First-principles data

DD-PBE0 on HSE06 geometries predicts that the Si–Ti complex (Si_Hf–Ti_Hf) in ferroelectric orthorhombic hafnium oxide (charge +1, spin 1/2, about C1 symmetry, nucleus: Ti with 6 O at 1.84 to 2.24 Å, part of the defect, 5.13 Å from the atom with the most spin) (remark: a lower, rearranged state exists; the electron may be partly the host's own) has an atomic spin population (Voronoi partitioning) of 0.000 electrons.

r2SCAN on HSE06 geometries predicts that a defect pair of a substitutional Au atom and the vanadium interstitial in silicon-I (charge -1, spin 3/2, about C3v symmetry, nucleus: Si with 3 Si at 2.34 to 2.35 Å, 1 Au at 2.46 Å and 1 V at 2.72 Å, 2.72 Å from the atom with the most spin, mean of 3 alike) (remark: sensitive to the k-mesh) has an atomic spin population (Voronoi partitioning) of -0.003 electrons.

PBEsol on HSE06 geometries gives a defect pair of antisite Si on the C sublattice and a vanadium dopant on a Si site in 4H-silicon carbide (4H polytype, charge +2, spin 1/2, on the hexagonal site of C and the hexagonal site of Si, about Cs symmetry, nucleus: Si with 3 C at 1.77 to 1.92 Å and 1 V at 2.17 Å, 2.17 Å from the atom with the most spin, mean of 3 alike) an atomic spin population (Voronoi partitioning) of 0.012 electrons.